CuMgInTe$_3$ in #20, temperature: 300 / r2SCAN / lattice thermal conductivity in its best direction at 300 K by the Boltzmann equation in r2SCAN 7.17 W/(m K) / mean lattice thermal conductivity with one isotope of each element at 300 K by the Boltzmann equation in r2SCAN 6.50 W/(m K) / share of the heat-carrying phonons' scattering that is by four-phonon collisions at 300 K by the Boltzmann equation in r2SCAN 16.8 % / free path beyond which half of the heat is carried at 300 K by the Boltzmann equation in r2SCAN 158.8 nm / lattice thermal conductivity along a at 300 K by the Boltzmann equation in r2SCAN 6.72 W/(m K) / lattice thermal conductivity along b at 300 K by the Boltzmann equation in r2SCAN 5.31 W/(m K)
TlPd$_2$S$_3$ in #164 / r2SCAN / lattice thermal conductivity in its best direction at 300 K by the Boltzmann equation in r2SCAN 2.40 W/(m K)
wolframite-type scandium tantalate / r2SCAN / lattice thermal conductivity in its best direction at 300 K by the Boltzmann equation in r2SCAN 11.89 W/(m K)
BeSnP2 in I-42d, temperature: 300 / r²SCAN+rVV10 / lattice thermal conductivity in its best direction at 300 K by the Boltzmann equation in r2SCAN 36.62 W/(m K) / mean lattice thermal conductivity with one isotope of each element at 300 K by the Boltzmann equation in r2SCAN 41.59 W/(m K) / share of the heat-carrying phonons' scattering that is by four-phonon collisions at 300 K by the Boltzmann equation in r2SCAN 6.6 % / free path beyond which half of the heat is carried at 300 K by the Boltzmann equation in r2SCAN 420.4 nm / lattice thermal conductivity along a at 300 K by the Boltzmann equation in r2SCAN 36.62 W/(m K) / lattice thermal conductivity along b at 300 K by the Boltzmann equation in r2SCAN 36.62 W/(m K)
NaAlPH in #156, temperature: 300 / r²SCAN+rVV10 / lattice thermal conductivity in its best direction at 300 K by the Boltzmann equation in r2SCAN 4.83 W/(m K) / mean lattice thermal conductivity with one isotope of each element at 300 K by the Boltzmann equation in r2SCAN 4.03 W/(m K) / share of the heat-carrying phonons' scattering that is by four-phonon collisions at 300 K by the Boltzmann equation in r2SCAN 28.1 % / free path beyond which half of the heat is carried at 300 K by the Boltzmann equation in r2SCAN 9.0 nm / lattice thermal conductivity along a at 300 K by the Boltzmann equation in r2SCAN 4.83 W/(m K) / lattice thermal conductivity along b at 300 K by the Boltzmann equation in r2SCAN 4.83 W/(m K)
ScInTe3 in R3m, temperature: 300 / r²SCAN+rVV10 / lattice thermal conductivity in its best direction at 300 K by the Boltzmann equation in r2SCAN 5.56 W/(m K) / mean lattice thermal conductivity with one isotope of each element at 300 K by the Boltzmann equation in r2SCAN 4.20 W/(m K) / share of the heat-carrying phonons' scattering that is by four-phonon collisions at 300 K by the Boltzmann equation in r2SCAN 11.8 % / free path beyond which half of the heat is carried at 300 K by the Boltzmann equation in r2SCAN 39.1 nm / lattice thermal conductivity along a at 300 K by the Boltzmann equation in r2SCAN 5.56 W/(m K) / lattice thermal conductivity along b at 300 K by the Boltzmann equation in r2SCAN 5.56 W/(m K)
indium disilicate (In$_2$Si$_2$O$_7$) in #12 / r2SCAN / lattice thermal conductivity in its best direction at 300 K by the Boltzmann equation in r2SCAN 10.84 W/(m K)
LaZnPO in #129 / r2SCAN / lattice thermal conductivity in its best direction at 300 K by the Boltzmann equation in r2SCAN 10.06 W/(m K)
Rb$_2$Pb$_2$Pt$_2$O$_7$ in #2 / r2SCAN / lattice thermal conductivity in its best direction at 300 K by the Boltzmann equation in r2SCAN 4.20 W/(m K)
CaAlF5 in P21/c / r2SCAN / lattice thermal conductivity in its best direction at 300 K by the Boltzmann equation in r2SCAN 3.52 W/(m K)
CaCd$_4$Te$_5$ in #119 / r²SCAN+rVV10 / lattice thermal conductivity in its best direction at 300 K by the Boltzmann equation in r2SCAN 1.96 W/(m K)
CuBeGaSe3 in C2221, temperature: 300 / r2SCAN / lattice thermal conductivity in its best direction at 300 K by the Boltzmann equation in r2SCAN 10.69 W/(m K) / mean lattice thermal conductivity with one isotope of each element at 300 K by the Boltzmann equation in r2SCAN 10.24 W/(m K) / share of the heat-carrying phonons' scattering that is by four-phonon collisions at 300 K by the Boltzmann equation in r2SCAN 9.4 % / free path beyond which half of the heat is carried at 300 K by the Boltzmann equation in r2SCAN 251.9 nm / lattice thermal conductivity along a at 300 K by the Boltzmann equation in r2SCAN 10.53 W/(m K) / lattice thermal conductivity along b at 300 K by the Boltzmann equation in r2SCAN 8.99 W/(m K)
warwickite MgScO(BO$_3$), temperature: 300 / r2SCAN / lattice thermal conductivity in its best direction at 300 K by the Boltzmann equation in r2SCAN 8.33 W/(m K) / mean lattice thermal conductivity with one isotope of each element at 300 K by the Boltzmann equation in r2SCAN 6.49 W/(m K) / share of the heat-carrying phonons' scattering that is by four-phonon collisions at 300 K by the Boltzmann equation in r2SCAN 11.9 % / free path beyond which half of the heat is carried at 300 K by the Boltzmann equation in r2SCAN 16.5 nm / lattice thermal conductivity along a at 300 K by the Boltzmann equation in r2SCAN 6.05 W/(m K) / lattice thermal conductivity along b at 300 K by the Boltzmann equation in r2SCAN 8.33 W/(m K)
chalcopyrite copper aluminum disulfide / r2SCAN / lattice thermal conductivity in its best direction at 300 K by the Boltzmann equation in r2SCAN 7.13 W/(m K)
CaSc$_2$S$_4$ in #62 / r²SCAN+rVV10 / lattice thermal conductivity in its best direction at 300 K by the Boltzmann equation in r2SCAN 6.16 W/(m K)
AgMgGaTe$_3$ in #8 / r²SCAN+rVV10 / lattice thermal conductivity in its best direction at 300 K by the Boltzmann equation in r2SCAN 2.52 W/(m K)